Calculated properties

| Compound | System | Method | Remark | Initial-state In 1s core-level shift (CLS) from the mean In binding energy in the defect-free film [eV] | In 1s binding energy shift in the initial-state approximation, relative to the same atom without the defect [eV] |
|---|---|---|---|---|---|
| a-In-Ga-O (cation ratio In:Ga = 3:1) | In atom (bonded to 5 O; 3.91 Å from the defect) at interstitial H (charge +1; as a hydroxyl; nearest metals In at 2.4 Å, In at 2.6 Å, In at 2.6 Å, In at 2.8 Å and In at 2.9 Å) | r2SCAN meta-GGA | not checked against measurements; a learned potential made the glass; without the cell's charged background, about 0.2 eV higher per unit of positive charge; with the core hole its sign may differ | -0.25 | 0.07 |